[CCSD(T)//ωB97X-D3(BJ)] ionizing collision of an electron with a free MoF4(NH2) molecule producing MoF3(NH2) + F⁺ + 2e (remark: not checked against measurements; some of this molecule's thresholds have a large triples correction): thermochemical threshold at 0 K = 21.98 eV
[harmonic transition-state theory on rev-vdW-DF2] bond scission of adsorbed SiH3SiH2SiH2 that gives SiH2SiH2* and SiH3* on the Si-terminated (110) surface of Mo3Si (remark: this method missed its lab check on barriers; an adsorbate has partly split): log10 of the forward rate constant in s⁻¹ at 200 °C = 10.5, log10 of the forward rate constant in s⁻¹ at 300 °C = 10.8, log10 of the forward rate constant in s⁻¹ at 400 °C = 11.1
[ωB97M-V//PBE0-D3(BJ)] gas-phase reaction V(OtBu)4 → V(OH)(OtBu)3 + Me2C=CH2 (remark: not checked against measurements): reaction enthalpy change, ΔH_rxn (298 K) = 80.5 kJ mol⁻¹, reaction Gibbs free energy at 298 K and 1 bar = 19 kJ mol⁻¹, reaction Gibbs free energy at 500 K and 1 bar = -25 kJ mol⁻¹, reaction Gibbs free energy at 700 K and 1 bar = -69 kJ mol⁻¹
[a collision-limit estimate on r²SCAN-D4//PBE0-D3(BJ)] gas-phase reaction AlMe2Cl(SMe2) → AlMe2Cl + Me2S (remark: not checked against measurements): upper bound on log10(k∞/s⁻¹) at 200 °C = 8.5, upper bound on log10(k∞/s⁻¹) at 300 °C = 10.2, upper bound on log10(k∞/s⁻¹) at 400 °C = 11.4
[hybrid DFT (HSE06)] Co_Hf in free-standing monolayer 1T-HfS2 (remark: the defect holds the carrier little better than the perfect sheet does; such values missed their lab check): ε(+2/+1) − E_v = -0.28 eV, E_c − ε(+2/+1) = 2.46 eV, ε(+2/+1) − E_vac = -7.33 eV
[scalar-relativistic r²SCAN] isolated N⁰–Se⁰ atom pair, lowest-energy electronic solution found, vs. two non-interacting atoms (remark: not checked against measurements): interaction energy at a separation of 1.5 Å = -3.178 eV
[ωB97X-D3(BJ)] gaseous IrS3⁻, triplet, anion of: iridium trisulfide: vibrational wavenumber in the harmonic approximation (mode 1 out of 6, lowest first) = 117 1/cm, vibrational wavenumber in the harmonic approximation (mode 2 out of 6, lowest first) = 159 1/cm, vibrational wavenumber in the harmonic approximation (mode 3 out of 6, lowest first) = 160 1/cm, vibrational wavenumber in the harmonic approximation (mode 4 out of 6, lowest first) = 517 1/cm, vibrational wavenumber in the harmonic approximation (mode 5 out of 6, lowest first) = 517 1/cm, vibrational wavenumber in the harmonic approximation (mode 6 out of 6, lowest first) = 529 1/cm
[rev-vdW-DF2] amorphous SiO2 with 4.1 OH per nm², band of the Si-O stretch of OH bonded to Si (mixed with the motion of the slab's own bonds; 3 modes per cell) at the reacting site before the step O-H* + SiMe3Cl → O-SiMe3* + HCl, 1.5 nm² cell (remark: not checked against measurements; one small patch, and a learned potential made the glass): absolute IR intensity A per cell (E-field perpendicular to the surface) = 180 km/mol
[r²SCAN+rVV10] hydrogen-terminated germanium (100)-(2×1) with one hydrogen atom at each end of every dimer, band of the symmetric C-H stretch of CH3 bonded to Si (3 modes per cell) at the reacting site after the step Ge-H* + SiMe3(NMe2) → Ge-SiMe3* + HNMe2, simulation cell of 1.3 nm² (remark: the product may have lower forms): intensity-weighted band centre (harmonic) = 3006 1/cm, anharmonic frequency (Morse estimate) = 2878 1/cm, harmonic freq. (deuterated, H → D) = 2159 1/cm
[ωB97M-V/SMD//B3LYP-D4 with no outer waters] aqueous [TiO(C2H5NO2)(H2O)4]²⁺, distorted octahedral, singlet, ligand bound by 1 carboxyl O, protonated at amine N; ligand, in any protonation state: glycinate: WBI of the Ti–O bond to the ligand's carboxyl group = 0.62, Wiberg index of the titanium–oxo bond = 2.08, lowest Ti–H2O bond order (Wiberg) = 0.15, Ti–H₂O Wiberg bond order (highest value) = 0.39
[r²SCAN + a Boltzmann size-effect model] Ag2Si2Sr [No. 139], (101) single crystal, in-plane transport perpendicular to [010], fully diffuse surface scattering (p = 0) (remark: not checked against measurements; its bulk resistivity comes from a calculation that missed its lab check): 295 K resistivity of a 5 nm-thick film = 18.8 μΩ-cm, 295 K resistivity of a 10 nm-thick film = 13.8 μΩ-cm, 295 K resistivity of a 20 nm-thick film = 11.0 μΩ-cm
[optB88-vdW//rev-vdW-DF2] decomposition of surface-bound CH into carbon and H adatoms on Ni(111) (remark: the same calculation in rev-vdW-DF2 missed its lab check): energy barrier for the surface reaction from the adsorbed initial state = 1.36 eV
[DFT (r2SCAN)] c-BN, vacancy–O defect pair (V_B–O_N), charge -2, C3v symmetry, atom: the defect's O, with 3 B as neighbours: largest wavenumber from the one-atom partial Hessian (rest of the lattice frozen) = 736 1/cm, ν̃_E (intermediate-stiffness axis, all other atoms fixed) = 721 1/cm, ν̃_E (softest axis, all other atoms fixed) = 588 1/cm
[r²SCAN-D4//ωB97X-D3(BJ)] reaction VO(NH2)(g) + e⁻ → V(NH2)⁻(g) + O(g) (remark: not checked against measurements): thermochemical threshold at 0 K = 5.96 eV
[transition-state theory on r²SCAN-D4//PBE0-D3(BJ)] the gas-phase reaction In(nPr)Cl2 → InHCl2 + propene (remark: not checked against measurements): log10 k∞ (s⁻¹) at 200 °C = -7.3, log10 k∞ (s⁻¹) at 300 °C = -3.7, log10 k∞ (s⁻¹) at 400 °C = -1.2
[ωB97X-D3(BJ)] transition state of the gas-phase protolysis Ru(C2H5)Cp(CO)2 + H2O2 → Ru(OOH)Cp(CO)2 + C2H6, on the singlet surface: interatomic distance R(H-C) of the incipient bond = 1.31 angstrom, Mayer's bond order for the nascent hydrogen-carbon bond = 0.49
[DFT (LDA)] rutile TiO2/ZrO2 (100) superlattice, 1 and 1 cation planes in turn, stress-free, space group Cmc21, the ideal rutile cell's axes (remark: the same calculation in r2SCAN+rVV10 missed its lab check; the cell is polar, so this may be a frozen ferroelectric's response; undoped rutile TiO2 comes out much too soft): polar soft-mode frequency ω_SM along a = 184 1/cm, soft-mode frequency (E ∥ b) = 184 1/cm, soft TO mode frequency for E ∥ c = 54 1/cm, relative contribution of the soft mode to the lattice dielectric constant along a = 0.40, relative weight of the soft mode in the phonon part of the permittivity (E ∥ b) = 0.40, relative contribution of the soft mode to the lattice dielectric constant along c = 0.24
[PBEsol + dilute-defect thermodynamics] TiSi2 [Cmcm], Si vacancy, site of multiplicity 4 and symmetry m2m, lowest such form found (remark: the same calculation in r2SCAN missed its lab check on diffusion in compounds): E_f^eff (300 °C, stoichiometric) = 1.04 eV, E_f^eff (300 °C, 0.2 at.% excess Si) = 1.57 eV, E_f^eff (300 °C, 0.2 at.% excess Ti) = 0.29 eV
[DFT (r2SCAN)] InN [No. 186], Se replacing N at the I_2 fault, (0001) plane,, q = +1: Bader charge on Se at the site closest to the fault plane = -0.93 e, nearest-neighbor distance of Se on the site nearest the fault plane = 2.563 angstrom, Bader charge on Se in the bulk-like region far from the fault = -0.95 e, distance between Se and its closest neighboring atom, far from the fault = 2.563 angstrom
[rev-vdW-DF2] Au(111) (clean surface), ordered monolayer of the phosphonic acid C6H7O3P (R-PO(OH)2 → RPO3H* + ½ H2, R = phenyl) (remark: not checked against measurements; without the herringbone reconstruction; a small difference, which magnifies errors): energy change per molecule added on taking the packing density from 3.43 to 3.92 per nm² (negative if energy is released) = -1.3 eV, energy change per molecule added on taking the packing density from 3.92 to 4.58 per nm² (negative if energy is released) = -1.7 eV
[detailed balance with unit sticking on r²SCAN+rVV10//rev-vdW-DF2] SiF3CH3 adsorbed on Ni-terminated δ-Ni2Si(100) (axes b < a < c) (remark: the same calculation in rev-vdW-DF2 missed its lab check on binding energies): log10 of the desorption rate constant in s⁻¹ at 200 °C = 9.8, log10 of the desorption rate constant in s⁻¹ at 300 °C = 10.8, log10 of the desorption rate constant in s⁻¹ at 400 °C = 11.4
[CCSD(T)//PBE0-D3(BJ)] gas-phase reaction SiMe2Cl2 + NH3 → SiMeCl2(NH2) + CH4: reaction enthalpy change, ΔH_rxn (298 K) = -59.3 kJ mol⁻¹
[r²SCAN + T-matrix and Boltzmann transport] monoclinic HfO2 [P21/c], Na on Hf's site, charge -3, no free-carrier scattering, 1e20 defects/cm³, axes a < b < c (remark: this method missed its lab check on dopants that give free carriers; the defect's scattering is probably a little low; the host's anharmonic force constants fit less well than usual): κ_L along a at 300 K = 10.4 W/(m·K), lattice thermal conductivity along the b axis at 300 K = 11.6 W/(m·K), lattice thermal conductivity κ_L along c* at 300 K = 8.98 W/(m·K)
[r²SCAN+rVV10] hydrogen adatom on free-standing single-layer 1T-HfSe2 (remark: the same atoms are lower as another defect; such values missed their lab check): ε(+1/-1) − E_v = 0.80 eV, E_c − ε(+1/-1) = 0.15 eV, ε(+1/-1) − E_vac = -5.10 eV